Calculated properties

* TiSi2(001) (Strukturbericht C54, clean surface), surface Ti atom (bonded to 8 Si, and to N of the adsorbate; 0.1 Å above the adsorbate-free surface's top heavy atom) beside intact adsorbed MeNH2, surface coverage 0.64 nm⁻²: PBEsol ΔSCF on r2SCAN+rVV10 geometries (remark: its lab check passed, but had no case like this; the thin slab distorts; the surface is metastable, as it has a lower form; its calibration, in a metal, may not carry over) Ti 2p3/2 BE (vs. E_F, one-point calibration to experiment) 453.97 eV
* hydroxyl-covered anatase TiO2(001) with a terminal OH density of 4.7 × 10¹⁴ cm⁻², surface Ti atom (bonded to 6 O; 1.5 Å below the adsorbate-free surface's top heavy atom; Ti-O 1.81 to 2.16 Å) beside intact adsorbed ZrCl4, surface coverage 0.78 nm⁻²: HSE06 ΔSCF on r2SCAN+rVV10 geometries (remark: its lab check passed, but had no case like this; the real surface's full reconstruction is left out; its calibration, in a metal, may not carry over; less sure, as electrons probably drifted into a level that the hole pulls down; less sure for a transition metal in a compound) Ti 2p3/2 binding energy (referenced to the vacuum level of the adsorbate-free surface, calibrated to one measured line) 463.52 eV